Simulation summary

## AgCu₄ (110) [P4/mmm], t_film = 7.6 Å
GGA-PBEsol results
density of states within about 0.2 eV of the Fermi level: 0.328 states/eV per atom

## TiNi2Si6 [P-3m1]
HSEsol results
density of states within about 0.2 eV of the Fermi level: 0.297 states/eV per atom

## S₅Se₃Sn₂V₂ [Cm], nanosheet, 1L
r2SCAN+D3(BJ) results
density of states within about 0.2 eV of the Fermi level: 0.301 states/eV per atom
spin polarisation near the Fermi level: 69.43 %
largest spin moment on one atom: 1.246 μB

## GaSiSr (11-20) [P-6m2], t_film = 22.9 Å
r²SCAN results
density of states within about 0.2 eV of the Fermi level: 0.313 states/eV per atom

## Cd2HgO3 [R-3m]
DFT-LDA results
density of states within about 0.2 eV of the Fermi level: 0.153 states/eV per atom

## CoPdZn₂ (110) [P4/mmm], t_film = 8.2 Å
GGA-PBEsol results
density of states within about 0.2 eV of the Fermi level: 0.816 states/eV per atom
spin polarisation near the Fermi level: -66.15 %
largest spin moment on one atom: 1.337 μB

## CN₂NbZr₂ (110) [I4/mmm], t_film = 9.0 Å
GGA-PBEsol results
density of states within about 0.2 eV of the Fermi level: 0.390 states/eV per atom

## F₆MoSr (110) [I4/m], t_film = 13.0 Å
GGA-PBEsol results
remark: doubtful: the average over energy may be far from the value at the Fermi level itself, and can even change the other way
density of states within about 0.2 eV of the Fermi level: 0.801 states/eV per atom

## LaRhSn2 [Cmcm], (100) surface, 11.3 Å film
BEEF-vdW results
density of states within about 0.2 eV of the Fermi level: 0.749 states/eV per atom

## Co₃MoNi₄ (100) [I4/mmm], t_film = 8.7 Å
HISS results
density of states within about 0.2 eV of the Fermi level: 0.219 states/eV per atom
spin polarisation near the Fermi level: 35.57 %
largest spin moment on one atom: 2.301 μB

## OSc₂Zr (10-10) [P6₃/mmc], t_film = 10.9 Å
r²SCAN results
density of states within about 0.2 eV of the Fermi level: 0.978 states/eV per atom

## AgAuNi₂Sn₄ [C2/m]
r2SCAN+rVV10 results
density of states within about 0.2 eV of the Fermi level: 0.416 states/eV per atom